Calculated properties

revPBE run on V₃PdCu₃Zn (No. 99) finished: formation energy from the elements = -0.04 eV/atom
vdW-DF-C09 run on MnCoPtNi (No. 47) (remark: doubtful: it includes the strain energy of another functional's geometry) finished: formation energy from the elements = -0.10 eV/atom
PET-MAD-S 1.6+D3(BJ) (machine-learned potential) run on YAlN₂ (No. 166) finished: formation energy from the elements = -1.59 eV/atom
DFT (LDA) run on Al2AsSb (R3m) (remark: doubtful: it includes the strain energy of another functional's geometry) finished: formation energy from the elements = -0.26 eV/atom